crystal	case	theory	remark	site-averaged initial-state O 1s CLBE shift relative to the same sites without the defect [eV]
a-InGaZnO<sub>4</sub> at a low density of 4.75 g/cm³	11 O atoms (those within 4 Å of the defect) at an O vacancy (charge +2; the missing O was bonded to 1 In, 1 Ga and 2 Zn; nearest metals Zn at 2.0 Å, Ga at 2.1 Å, Zn at 2.1 Å, In at 2.9 Å and Zn at 3.1 Å)	DFT (r2SCAN)	not checked against measurements; a learned potential made the glass; without the cell's charged background, about 0.2 eV higher per unit of positive charge	0.17